DFT results

zinc-blende ZnSe [F-43m], Ag on Zn's site, charge -1, atom: Zn with 4 Se at 2.40 to 2.47 Å, 4.0 Å from the defect | r2SCAN | Bader charge of Zn (ground state) 0.80 e | change in the Bader charge of Zn (from the perfect crystal) 0.00 e
hydroxylated (0001) surface of wurtzite ZnO with 5.6 bridging OH groups per nm², surface Zn atom (bonded to 4 O; 1.3 Å below the adsorbate-free surface's top heavy atom; one of 2 alike) beside intact adsorbed Cl2, coverage 0.92 per nm² | r2SCAN on r2SCAN+rVV10 geometries (remark: the slab has an unscreened polarization field; partly dissociated, with a bond stretched by over 18%; at best metastable, as a reacted form is lower; a bond of the surface opens) | Bader charge of Zn (ground state) 1.30 e | Bader charge of Zn (with the core hole, counting its charge) 1.87 e
V2N [P-31m], Zn on N's site, the lowest of the inequivalent sites | r2SCAN | Bader charge of Zn -1.14 e | magnetic moment of Zn 0 μB | relaxation volume 14.5 Å³ | shortest Zn-V distance 2.29 Å | shortest Zn-N distance 2.89 Å
trinickel silicide (Ni₃Si) [#221], zinc diffusing interstitially | r2SCAN | Bader charge of Zn (in the lowest state) 0.38 e | magnetic moment of Zn (in the lowest state) 0.01 μB | relaxation volume (in the lowest state) 21.7 Å³ | shortest Zn-Ni distance (in the lowest state) 2.47 Å | shortest Zn-Si distance (in the lowest state) 2.63 Å